DFT results

Ca3AsIBr2 (space group P4/mmm, No. 123) by MS2 -> hole mass (harmonic mean over directions) 0.411 m_e
HgAgLiSiSe3Te (space group P1, No. 1) by DFT-r2SCAN -> hole mass (harmonic mean over directions) 0.863 m_e, highest zone-centre vibration of the computed cell 413.2 cm⁻¹, energy of mixing from Ag2HgSiSe3Te and Li2HgSiSe3Te in the Cm structure -1.679 meV/atom
Cd2Zn2SSe3 (space group R3m) by r2SCAN+D3(BJ)+SOC -> hole mass (harmonic mean over directions) 0.299 m_e
Na2LiPO4 (space group I-42m) by DFT-r2SCAN -> hole mass (harmonic mean over directions) 3.550 m_e